gaseous RuHCl2⁺, triplet, cation of: dichlorohydridoruthenium | B2GP-PLYP-D3(BJ)//ωB97X-D3(BJ) (remark: the singlet is spin-contaminated, so the true gap is probably about twice this) | electronic energy of the singlet state with respect to the triplet state 0.25 eV
gaseous IrI4⁻, triplet, anion of: iridium tetraiodide | PBE0-D3(BJ)//ωB97X-D3(BJ) (remark: a ground state's spin is unsure) | electronic energy of the singlet state with respect to the triplet state 0.22 eV
gaseous RuCl2(CO), name: carbonyldichlororuthenium | PBE0-D3(BJ)//ωB97X-D3(BJ) (remark: the singlet is spin-contaminated, so the true gap may differ much) | electronic energy of the singlet state with respect to the triplet state 0.26 eV
gaseous TiClI, name: chloroiodotitanium | PBE0-D3(BJ)//ωB97X-D3(BJ) (remark: the singlet is spin-contaminated, so the true gap is probably about twice this) | electronic energy of the singlet state with respect to the triplet state 0.41 eV
gaseous MoO2(acac)⁻, triplet, anion of: (acetylacetonato)dioxomolybdenum | ωB97M-V//ωB97X-D3(BJ) (remark: the singlet is spin-contaminated, so the true gap is probably about twice this; a ground state's spin is unsure) | electronic energy of the singlet state with respect to the triplet state 0.03 eV
gaseous MoCl3I, name: trichloroiodomolybdenum | PBE0-D3(BJ)//ωB97X-D3(BJ) (remark: the singlet is spin-contaminated, so the true gap is probably about twice this) | electronic energy of the singlet state with respect to the triplet state 0.35 eV
gaseous Ni(EtCp)H, name: (ethylcyclopentadienyl)hydridonickel | ωB97M-V//ωB97X-D3(BJ) (remark: the singlet is spin-contaminated, so the true gap is probably about twice this) | electronic energy of the singlet state with respect to the triplet state 0.41 eV
gaseous Pb(OH)⁻, triplet, anion of: hydroxolead | PBE0-D3(BJ)//ωB97X-D3(BJ) (remark: the singlet is spin-contaminated, so the true gap is probably about twice this) | electronic energy of the singlet state with respect to the triplet state 0.21 eV
gaseous VOCl, name: chlorooxovanadium | PBE0-D3(BJ)//ωB97X-D3(BJ) (remark: the singlet is spin-contaminated, so the true gap is probably about twice this) | electronic energy of the singlet state with respect to the triplet state 0.34 eV
gaseous Si(NSi2H6)⁻, triplet, anion of: (disilylamido)silicon | B2GP-PLYP-D3(BJ)//ωB97X-D3(BJ) (remark: the singlet is spin-contaminated, so the true gap is probably about twice this) | electronic energy of the singlet state with respect to the triplet state 0.18 eV
gaseous Ir(OAc), name: (acetato)iridium | B2GP-PLYP-D3(BJ)//ωB97X-D3(BJ) (remark: the singlet is spin-contaminated, so the true gap may differ much; a ground state's spin is unsure) | electronic energy of the singlet state with respect to the triplet state 0.08 eV
gaseous PtO(OH)⁻, triplet, anion of: hydroxooxoplatinum | r2SCAN-D4//ωB97X-D3(BJ) (remark: the singlet is spin-contaminated, so the true gap is probably about twice this) | electronic energy of the singlet state with respect to the triplet state 0.28 eV
gaseous ReO(OMe), name: methoxooxorhenium | r2SCAN-D4//ωB97X-D3(BJ) (remark: the singlet is spin-contaminated, so the true gap is probably about twice this) | electronic energy of the singlet state with respect to the triplet state 0.14 eV
gaseous CuF2⁺, triplet, cation of: copper difluoride | B2GP-PLYP-D3(BJ)//ωB97X-D3(BJ) (remark: the singlet is spin-contaminated, so the true gap is probably about twice this; a ground state's spin is unsure) | electronic energy of the singlet state with respect to the triplet state -0.05 eV
gaseous TaBr, name: tantalum monobromide | PBE0-D3(BJ)//ωB97X-D3(BJ) (remark: the singlet is spin-contaminated, so the true gap is probably about twice this; a ground state's spin is unsure) | electronic energy of the singlet state with respect to the triplet state 0.20 eV
gaseous MoF3(NH2), name: amidotrifluoromolybdenum | B2GP-PLYP-D3(BJ)//ωB97X-D3(BJ) (remark: the singlet is spin-contaminated, so the true gap may differ much) | electronic energy of the singlet state with respect to the triplet state 0.24 eV
gaseous MoCp(NH2), name: amido(cyclopentadienyl)molybdenum | r2SCAN-D4//ωB97X-D3(BJ) (remark: the singlet is spin-contaminated, so the true gap is probably about twice this) | electronic energy of the singlet state with respect to the triplet state 0.24 eV
gaseous ZrFCl, name: chlorofluorozirconium | ωB97M-V//ωB97X-D3(BJ) (remark: the singlet is spin-contaminated, so the true gap is probably about twice this) | electronic energy of the singlet state with respect to the triplet state 0.11 eV
gaseous TaMe, name: methyltantalum | ωB97M-V//ωB97X-D3(BJ) (remark: the singlet is spin-contaminated, so the true gap is probably about twice this) | electronic energy of the singlet state with respect to the triplet state 0.33 eV
gaseous TiClBr, name: bromochlorotitanium | PBE0-D3(BJ)//ωB97X-D3(BJ) (remark: the singlet is spin-contaminated, so the true gap is probably about twice this) | electronic energy of the singlet state with respect to the triplet state 0.42 eV
gaseous Fe(CO)4, name: tetracarbonyliron | PBE0-D3(BJ)//ωB97X-D3(BJ) (remark: a ground state's spin is unsure) | electronic energy of the singlet state with respect to the triplet state 0.42 eV
gaseous NbOBr2⁻, triplet, anion of: dibromooxoniobium | r2SCAN-D4//ωB97X-D3(BJ) (remark: the singlet is spin-contaminated, so the true gap may differ much) | electronic energy of the singlet state with respect to the triplet state 0.12 eV
gaseous WH2F⁺, triplet, cation of: fluorodihydridotungsten | B2GP-PLYP-D3(BJ)//ωB97X-D3(BJ) (remark: the singlet is spin-contaminated, so the true gap is probably about twice this) | electronic energy of the singlet state with respect to the triplet state 0.37 eV
gaseous Pt(OH)⁺, triplet, cation of: hydroxoplatinum | ωB97M-V//ωB97X-D3(BJ) (remark: the singlet is spin-contaminated, so the true gap is probably about twice this) | electronic energy of the singlet state with respect to the triplet state 0.18 eV